Calculated properties

a collision-limit estimate on ωB97M(2)//PBE0-D3(BJ) with Lindemann falloff run on gas-phase reaction PtI2 → PtI + I (remark: not checked against measurements; spin-orbit coupling is treated only roughly; the program warned about an electronic state) finished: lg(k_upper / s⁻¹) at 300 °C, 100 Pa of N2 = -10.7
a collision-limit estimate on PBE0-D3(BJ) with Lindemann falloff run on the gas-phase reaction CH3CH(CH3)NCH2 → CH3CHCH3 + CH2N (remark: not checked against measurements) finished: lg(k_upper / s⁻¹) at 300 °C, 100 Pa of N2 = -6.7
a collision-limit estimate on r2SCAN-D4//PBE0-D3(BJ) with Lindemann falloff run on the gas-phase reaction NiO → Ni + O (remark: not checked against measurements; a ground state's spin is unsure) finished: lg(k_upper / s⁻¹) at 300 °C, 100 Pa of N2 = -30.5
a collision-limit estimate on r2SCAN-D4//PBE0-D3(BJ) with Lindemann falloff run on gas-phase reaction SiCl3OC(CH3)(CHC(CH3)(O)) → SiCl3OC(CH3)(CHCO) + CH3 (remark: not checked against measurements) finished: lg(k_upper / s⁻¹) at 300 °C, 100 Pa of N2 = -11.7
a collision-limit estimate on ωB97M(2)//PBE0-D3(BJ) with Lindemann falloff run on gas-phase reaction SiCl3OCH(CH3)2 → SiCl3OC(CH3)2 + H (remark: not checked against measurements) finished: lg(k_upper / s⁻¹) at 300 °C, 100 Pa of N2 = -19.6
a collision-limit estimate on PBE0-D3(BJ) with Lindemann falloff run on gas-phase reaction RhF3 → RhF2 + F (remark: not checked against measurements) finished: lg(k_upper / s⁻¹) at 300 °C, 100 Pa of N2 = -9.8
a collision-limit estimate on ωB97M-V//PBE0-D3(BJ) with Lindemann falloff run on gas-phase reaction Mo(CO)6 → Mo(CO)5 + CO (remark: not checked against measurements) finished: lg(k_upper / s⁻¹) at 300 °C, 100 Pa of N2 = 4.4
a collision-limit estimate on ωB97M-V//PBE0-D3(BJ) with Lindemann falloff run on gas-phase reaction Ir(EtCp)(cod) → Ir(cyclo[C(CH2)CHCHCHCH])(cod) + CH3, cod: 1,5-cyclooctadiene (remark: not checked against measurements) finished: lg(k_upper / s⁻¹) at 300 °C, 100 Pa of N2 = -12.0